Simulation summary

Compound & System & Method & Remark & QTAIM charge of Li at the saddle point of the hop with the smallest migration barrier [e] & Bader volume of Li at the saddle point of the lowest-barrier hop [Å³] & Local magnetic moment of Li at the transition state of the lowest-barrier jump [μB] & Minimum Li–neighbour separation at the saddle point of the most facile hop [Å] \\
\hline
an extra Li atom in amorphous TiB2 & relaxed from the largest voids, mean over sites & r2SCAN meta-GGA & a learned potential made the glass & 0.81 & 2.9 & 0 & 2.00 \\